Computed values

Q: What does r2SCAN+rVV10//rev-vdW-DF2 give for the reaction dmbd* → CH3C(CH)C(CH2)CH3* + H* on Ru(10-11) (dmbd: 2,3-dimethylbutadiene) (remark: the same calculation in rev-vdW-DF2 missed its lab check)?
A: The E_TS − E_IS, with the adsorbed reactant as initial state is 0.27 eV and the E_a,app (from the gas-phase reactant) is -2.86 eV.

Task: estimate the optB88-vdW//rev-vdW-DF2 result for the reaction cyclo[BBB]* → BBB* on Mo(110) (remark: the same calculation in rev-vdW-DF2 missed its lab check).
Answer: E_TS − E_IS, with the adsorbed reactant as initial state 0.09 eV

Task: estimate the r2SCAN+rVV10//rev-vdW-DF2 result for the reaction SiF3N(CH3)2* → SiF2N(CH3)2* + F* on Si-terminated hexagonal MoSi2(10-11) (remark: the same calculation in rev-vdW-DF2 missed its lab check).
Answer: E_TS − E_IS, with the adsorbed reactant as initial state 0.99 eV and E_a,app (from the gas-phase reactant) 0.44 eV

Q: What does r2SCAN+rVV10//rev-vdW-DF2 give for the reaction Rh(acac)(CO)2* → Rh(CO)2* + acac* on Rh(111) precovered with 23.5 B per nm² (1.57 nm² cell, acac: acetylacetonate) (remark: the same calculation in rev-vdW-DF2 missed its lab check on clean surfaces' barriers; the surface itself rearranges; the layer has a lower arrangement that the search missed; the saddle has no imaginary mode on a rigid slab; the search may have missed a lower arrangement of the layer; the slab's lower magnetic state isn't used)?
A: The E_TS − E_IS, with the adsorbed reactant as initial state is 2.32 eV.

Task: estimate the rev-vdW-DF2 result for AlH(CH3)2* → Al(CH3)2* + H* on Al-precovered Al/Ni-terminated NiAl(110) (12.8 Al/nm²) (cell cross-section 0.94 nm^2) (remark: this method missed its lab check on clean surfaces' barriers; the surface itself rearranges; the top lies below the separated reactants or products).
Answer: E_TS − E_IS, with the adsorbed reactant as initial state 0.20 eV, E_a,app (from the gas-phase reactant) -1.18 eV and change in transition-state energy from the clean surface, with both energies relative to the gas 0.54 eV

Q: What does rev-vdW-DF2 give for the reaction IrCp(CO)2* → IrCp(CO)* + CO* on Ir(111) (remark: this method missed its lab check)?
A: The E_TS − E_IS, with the adsorbed reactant as initial state is 0.32 eV and the E_a,app (from the gas-phase reactant) is -3.23 eV.

Q: What does r2SCAN+rVV10//rev-vdW-DF2 give for Ta(NH)Br(ads) → Ta(NH)(ads) + Br(ads) on ε-TaN(10-11) (N termination) (remark: the same calculation in rev-vdW-DF2 missed its lab check)?
A: The E_TS − E_IS, with the adsorbed reactant as initial state is 0.51 eV.

Q: What does rev-vdW-DF2 give for the reaction SiClF* → SiCl* + F* on Ni/Si-terminated NiSi(111) (remark: this method missed its lab check; the surface itself rearranges)?
A: The E_TS − E_IS, with the adsorbed reactant as initial state is 0.44 eV.

Q: What does RPBE//rev-vdW-DF2 give for the reaction Ti(N(CH3)2)2(NH3)* → Ti(N(CH3)2)(NH3)* + N(CH3)2* on N/Ti-terminated TiN(100) (remark: a lower path, on which other bonds change too, may exist)?
A: The E_TS − E_IS, with the adsorbed reactant as initial state is 1.63 eV.

Task: estimate the RPBE//rev-vdW-DF2 result for the reaction Ti(N(CH3)2)2Cl2* → Ti(CH3NCH2)(N(CH3)2)Cl2* + H* on Al-terminated Al3Ti(110).
Answer: E_TS − E_IS, with the adsorbed reactant as initial state 1.71 eV and E_a,app (from the gas-phase reactant) 1.54 eV

Task: estimate the r2SCAN+rVV10//rev-vdW-DF2 result for the reaction Al(iPr-amd)I* → AlI* + iPr-amd* on Al/Co-terminated CoAl(110) (iPr-amd: N,N'-diisopropylacetamidinate) (remark: the same calculation in rev-vdW-DF2 missed its lab check; a bond is so stretched that an adsorbate may be little more than its pieces; the program warned about an electronic state; the barrier may be far too high, as the path may not begin at the reactant's lowest pose; the slab's lower magnetic state isn't used).
Answer: E_TS − E_IS, with the adsorbed reactant as initial state 1.66 eV

Q: What does rev-vdW-DF2 give for CH2N(ads) → HCN(ads) + H(ads) on C54-TiSi2(131) (Si/Ti termination, a < b < c) (remark: this method missed its lab check)?
A: The E_TS − E_IS, with the adsorbed reactant as initial state is 1.16 eV.

Task: estimate the r2SCAN+rVV10//rev-vdW-DF2 result for the reaction Mo(NH)I2* → MoI2* + NH* on Mo/N-terminated β-Mo2N(001) (remark: the same calculation in rev-vdW-DF2 missed its lab check; the program warned about an electronic state).
Answer: E_TS − E_IS, with the adsorbed reactant as initial state 0.82 eV

Q: What does r2SCAN+rVV10//rev-vdW-DF2 give for *CH2OH → *CHOH + *H on TaSi2(10-12) (Si-terminated) (remark: the same calculation in rev-vdW-DF2 missed its lab check)?
A: The E_TS − E_IS, with the adsorbed reactant as initial state is 1.28 eV.

Task: estimate the RPBE//rev-vdW-DF2 result for NH2* → NH* + H* on Ru/Si-terminated RuSi(110) with the CsCl structure.
Answer: E_TS − E_IS, with the adsorbed reactant as initial state 1.22 eV

Q: What does RPBE//rev-vdW-DF2 give for Pt(CH2)(CH3)* → Pt(CH3)* + CH2* on Si-terminated PtSi(011) (lattice parameters b < a < c)?
A: The E_TS − E_IS, with the adsorbed reactant as initial state is 0.43 eV.